DFT results

ωB97M-V/SMD//B3LYP-D4 with no outer waters predicts that CHO2(1−) (solvent: water) (singlet; ligand, in any protonation state: formate) has an E_HOMO of -9.673 eV, a LUMO eigenvalue (state may have diffuse character) of 1.346 eV, a solvation energy ΔE_solv in implicit solvent of -293.4 kJ mol⁻¹ and a dipole moment in the center-of-mass frame of 2.60 D.
CCSD(T)//ωB97X-D3(BJ) predicts that the gas-phase dissociative electron attachment e⁻ + CH3CO → CO + CH3⁻ (parent molecule: acetyl radical) (remark: not checked against measurements) has a thermochemical threshold Eth(0 K) of 0.31 eV.
ωB97M-V//ωB97X-D3(BJ) predicts that dissociative electron attachment to gas-phase WO2F yielding WOF⁻ + O (remark: not checked against measurements; a ground state's spin is unsure) has a thermochemical threshold Eth(0 K) of 5.11 eV.
transition-state theory on RPBE//r2SCAN+rVV10 predicts that the etch step (*O)SiCl3 + HF(g) → *OH + SiCl3F(g) (HF breaking the last Si-O back bond; once the site has reacted with 2 HCl) on amorphous SiO2 with a surface OH concentration of 4.1 × 10¹⁴ cm⁻² (at the Si that starts bonded to O at 1.61, Cl at 2.01, Cl at 2.03 and Cl at 2.04 Å, whose 1.61 Å bond breaks, 1.45 nm² cell) (remark: r2SCAN+rVV10 missed its lab check on barriers; one patch of a glass that a learned potential made; one site of one small amorphous model; the surface is metastable, as it has a lower form) has a base-10 logarithm of the reaction rate in s⁻¹ per unoccupied site, starting from the gaseous reactant at 1 Torr and 25 °C of -19.4, a base-10 logarithm of the reaction rate in s⁻¹ per unoccupied site, starting from the gaseous reactant at 1 Torr and 250 °C of -10.1, a base-10 logarithm of the reaction rate in s⁻¹ per unoccupied site, starting from the gaseous reactant at 1 Torr and 600 °C of -5.1, a log base 10 of the per-second reaction rate constant of the adsorbed species at 25 °C of -13.7 and a log base 10 of the per-second reaction rate constant of the adsorbed species at 250 °C of -2.6.
r2SCAN+rVV10 gives (dimethylamino)trimethylsilane adsorbed on bare copper(100) (1.01 nm² cell) a shortest distance from the molecule's N to the surface's Cu of 2.26 Å, a maximum adsorption-induced Si–N bond stretching in the molecule of 4 % and a net Bader charge on the adsorbed molecule of -0.02 e.
rev-vdW-DF2 predicts that the reaction AlBr* + H* → Al* + HBr* on Al/Sc-terminated Al3Sc(111) (remark: this method puts whole depositions too far uphill) has a reaction energy with each species adsorbed separately of 1.73 eV.
r2SCAN+rVV10 predicts that a Pbcn HfO2 (100) slab in vacuum (6 cation layers) (indexed on a 4.9 × 5.7 × 5.2 Å cell, at -3% biaxial strain, bare) (remark: not checked against measurements; the film left that phase as it relaxed, and what it became depends on the search) has an average surface M–O_2c bond length of 1.97 Å, an average Bader charge on surface O atoms bonded to 2 cations of -1.22 e, an average surface M–O_4c bond length of 2.26 Å and an average Bader charge on surface O atoms bonded to 4 cations of -1.38 e.
rev-vdW-DF2 predicts that SiCl(CH3)2 adsorbed on the Ir(111) surface has an adsorbate net charge from Bader charge analysis of 0.53 e, a ΔΦ (after minus before adsorption) at one adsorbate per 1.03 nm² of -0.71 eV and a largest harmonic frequency of the adsorbed species of 3018 cm⁻¹.